| crystal | space group | system | functional | remark | defect formation energy [eV] |
|---|---|---|---|---|---|
| tetragonal GaNSc2Y | P4/mmm | neutral antisite Y on the Sc sublattice (Y_Sc), 30-atom supercell, referenced to the pure elements | rMS-RPBEl | doubtful: it includes the strain energy of another functional's geometry | 0.43 |
| rhombohedral Sb10Se3 | R-3m | neutral Se monovacancy (V_Se) (3-fold site), 52-site supercell, μ_Sb at the Sb-rich limit | r2SCAN+D3(BJ) | - | 1.51 |
| Cs2BaThS4 | P2/m | neutral S-on-Th antisite, 32-atom cell, from the pure elements | PBEsol | - | 8.32 |
| MnRh5Cu2 | I4/mmm | neutral Mn vacancy, 32-atom cell, from the pure elements | PBEsol | doubtful: it relaxed to a cell whose proportions differ from the given one's by over 8% | 2.78 |
| monoclinic Hf3S4Se4Ta | Cm | neutral Se monovacancy (V_Se) (site 4 of 4), 24-atom supercell, referenced to the pure elements | rVV10 | - | 3.50 |
| orthorhombic AgCNO | Cmcm | neutral N monovacancy (V_N), 32-atom supercell, referenced to the pure elements | LDA | doubtful: it includes the strain energy of another functional's geometry | -0.45 |
| trigonal Hg3S3Se5Zn5 | P3m1 | neutral S monovacancy (V_S) (site 3 of 3), 48-atom supercell, referenced to the pure elements | HSE06 | - | 1.98 |
| tetragonal AgRh2Se4 | I4_1/amd | neutral antisite Rh on the Ag sublattice (Rh_Ag), 28-atom supercell, referenced to the pure elements | PBEsol | - | 0.01 |
| orthorhombic Cl4Cs3K | Cmmm | neutral Cs monovacancy (V_Cs) (site 1 of 2), 32-atom supercell, referenced to the pure elements | PET-OMat-S (machine-learned potential) | - | 2.93 |
| Ba3Pt7Sn2 | C2/m | neutral Ba vacancy (20-fold site), 36-atom cell, from the pure elements | HSE06 | doubtful: it includes the strain energy of another functional's geometry | 1.47 |
| ScTl2BiS4 | P2/m | neutral S-on-Bi antisite, 32-atom cell, from the pure elements | HSE06 | doubtful: it includes the strain energy of another functional's geometry | 2.98 |
| trigonal As2Ga8P3Sb3 | P3m1 | neutral Ga monovacancy (V_Ga) (next to 4 P), 48-atom supercell, referenced to the pure elements | PET-OMat-S (machine-learned potential) | - | 3.62 |
| hexagonal N2NbZr | P6_3mc | neutral antisite Zr on the Nb sublattice (Zr_Nb), 32-atom supercell, referenced to the pure elements | vdW-DF2 | - | -1.50 |
| tetragonal CoGa10NiSc2 | P4/mmm | neutral Ga monovacancy (V_Ga) (next to 8 Ga and 4 Sc), 28-atom supercell, referenced to the pure elements | r2SCAN | - | 1.03 |
| tetragonal BrCsO4 | I4_1/amd | neutral O monovacancy (V_O), 24-atom supercell, referenced to the pure elements | PBEsol | - | -0.50 |
| hexagonal C2InPTa4 | P-6m2 | neutral Ta monovacancy (V_Ta) (site 2 of 2), 32-atom supercell, referenced to the pure elements | PET-MAD-S 1.6 (machine-learned potential) | - | 2.46 |